DFT results

Formula; System; Functional; Remark; Result
single gas-phase pair of neutral N and O atoms; lowest electronic state found, relative to the separate atoms; scalar-relativistic CCSD(T); not checked against measurements; "interaction energy at a separation of 0.05 Å 11575.1 eV; interaction energy at a separation of 0.07 Å 7409.0 eV; interaction energy at a separation of 0.1 Å 4439.3 eV; interaction energy at a separation of 0.125 Å 3123.3 eV; interaction energy at a separation of 0.15 Å 2290.4 eV; interaction energy at a separation of 0.2 Å 1345.3 eV"
clean Mo(110); "surface Mo atom (bonded to 10 Mo, and to Cl of the adsorbate; level with the adsorbate-free surface's top heavy atom; one of 6 alike) beside intact adsorbed MoCl5, coverage 0.89 per nm²"; PBEsol ΔSCF on r²SCAN+rVV10 geometries; "its lab check passed, but had no case like this; may be in another magnetic state; at best metastable, as a reacted form is lower"; "Mo 3d5/2 binding energy (referenced to the Fermi level, calibrated to one measured line) 227.72 eV; Mo 3d5/2 relative binding energy (substrate line set to zero) -0.18 eV"
interstitial oxygen at the commensurate Ti(0001)/Al₃Sc(111) interface; one solute atom per 0.87 nm², matched at 1:4 surface cells, rotated by 0°, Ti strained by -1.6% and -1.6%; RPBE; "the same calculation in r2SCAN missed its lab check; an idealized interface, with no sites tried inside the Ti; the conductor would break within itself first"; ΔW_sep per solute atom (Rice-Wang), solute on the Al₃Sc fracture surface, negative for embrittlement -0.17 eV
H₂ on the AlN(0001) surface with 3/4 ML NH₂ and 1/4 ML NH₃ on the top Al atoms; coverage 1.00 per nm², intact; rev-vdW-DF2//r²SCAN+rVV10; "not checked against measurements; the slab has an unscreened polarization field"; adsorption energy (negative if bound) -0.05 eV